When Bi₄Pb₇Se₁₃ (C2/m, No. 12) is calculated with r2SCAN + spin-orbit coupling, the VB spin splitting is 0.00 meV, the spin-splitting parameter α of the valence band is 0.00 eV Å, the conduction-band spin splitting is 0.00 meV and the CB spin-splitting coefficient α is 0.00 eV Å.
When Ba₅OP₂S (Cmc2₁, No. 36) is calculated with r2SCAN + spin-orbit coupling, the VB spin splitting is 0.00 meV, the spin-splitting parameter α of the valence band is 0.08 eV Å and the conduction-band spin splitting is 0.00 meV.